Simulation summary

C$_{14}$H$_{14}$BrFO (space group P1); r2SCAN+rVV10 shifted to the HSE06 gap; optical absorption edge at 1 μm⁻¹ (direct transitions only) 4.28 eV; calculated optical absorption onset relative to E$_g$ 0.01 eV; optical absorption edge at 10 μm⁻¹ (direct transitions only) 4.29 eV; optical absorption coefficient for vertical transitions at a wavelength of 589 nm 0.00 per μm; ideal solar cell efficiency for a 0.5 μm thick absorber with direct absorption only 0.0 %
Cs$_2$RbCrO$_4$ (space group C2); r2SCAN+U; ΔE$_{hull}$ 38 meV/atom; mass per unit volume 4.23 g/cc
FrGdS$_4$ (space group P4/nbm); HSE06 hybrid DFT; calculated band gap 2.07 eV
Ca$_2$Ni$_4$Ge$_3$ (space group Cmce); r2SCAN meta-GGA; mean atomic volume 15.4 Å^3/atom
CaPbCu$_2$F$_8$ (space group I$\bar{4}$); r2SCAN meta-GGA; mean atomic volume 13.7 Å^3/atom
Ag$_2$VSe$_4$ (space group P$\bar{4}$2m); r2SCAN+rVV10; mean atoms-in-molecules (AIM) basin volume for Ag 22.9 Å³; mean atoms-in-molecules (AIM) basin volume for V 10.3 Å³; mean atoms-in-molecules (AIM) basin volume for Se 33.2 Å³
Ca$_2$LaZn$_3$ (space group Cmmm); r2SCAN meta-GGA; ε$_1$ at 633 nm -6.8; imaginary part of the relative permittivity at 633 nm 15
Ca$_2$PdNbO$_6$ (space group P2$_1$/m); r2SCAN meta-GGA; minimum niobium–oxygen bond distance d$_{min}$ 1.96 Å; minimum palladium–oxygen bond distance d$_{min}$ 2.04 Å; minimum calcium–oxygen bond distance d$_{min}$ 2.29 Å
La(SeO$_3$)F (space group P2$_1$/m); r2SCAN shifted to the HSE06 gap; optical absorption edge at 1 μm⁻¹ (direct transitions only) 5.81 eV; calculated optical absorption onset relative to E$_g$ 0.12 eV; optical absorption edge at 10 μm⁻¹ (direct transitions only) 6.34 eV; optical absorption coefficient for vertical transitions at a wavelength of 589 nm 0.00 per μm; ideal solar cell efficiency for a 0.5 μm thick absorber with direct absorption only 0.0 %
CsLiAuSb (space group R3m); r2SCAN+rVV10; ε$_2$^inter(3 eV) 9.2; ε$_2$^inter(5 eV) 4.0
LaMg$_2$Ir$_2$ (space group I4/mmm); r2SCAN meta-GGA; reflectance at a wavelength of 450 nm 59 %; reflectance at a wavelength of 550 nm 58 %; reflectance at a wavelength of 633 nm 55 %; reflectance at a wavelength of 650 nm 56 %
HfAgB (space group P-3m1); r2SCAN meta-GGA; mean atomic volume 14.7 Å^3/atom